DFT results

Compound & System & Method & Remark & Result \\
\hline
hydrogen-terminated germanium (111) with one Ge-H bond per top-layer atom & etch step (*Ge)GeH2(OH) + HCl(g) → *GeH + GeH2Cl(OH)(g) (HCl breaking the last Ge-Ge back bond), 1.25 nm² surface cell & rev-vdW-DF2//r²SCAN+rVV10 & r2SCAN+rVV10 missed its lab check on barriers & activation barrier (from the adsorbed state) 1.48 eV; transition-state energy (relative to the separated reactants) 1.08 eV; reverse barrier (from the adsorbed products) 1.46 eV \\
α-cristobalite SiO2(101) with 4.9 single silanols per nm² & reaction O-AlMe(OiPr)* + NH2 → O-Al(OiPr)(CH2)* + NH3 (hydrogen abstraction by a radical; following O-H* + AlMe2(OiPr) → O-AlMe(OiPr)* + CH4; the grafted Al is bonded to one O and one OH of the surface), 1.63 nm² cell & rev-vdW-DF2//r²SCAN+rVV10 & not checked against measurements; a higher saddle may lie on the way; a lower path may exist; depends by tenths of an eV on whether the radical is hydrogen-bonded; depends on whether the radical takes a hydrogen bond & activation barrier (from the adsorbed state) 0.76 eV \\
clean Si(111) 2×2 surface with Si adatoms & reaction Ga(C2H5)3(g) → Ga(C2H5)2* + C2H5* (dissociative adsorption; Ga(C2H5)2 goes to the Si rest atom and C2H5 to the Si adatom) at an adatom and the nearest rest atom (bare Si and bare Si), 1.54 nm² surface cell & RPBE//r²SCAN+rVV10 & r2SCAN+rVV10 missed its lab check on barriers & activation barrier (from the adsorbed state) 0.08 eV; transition-state energy (relative to the separated reactants) 0.10 eV; reverse barrier 1.72 eV \\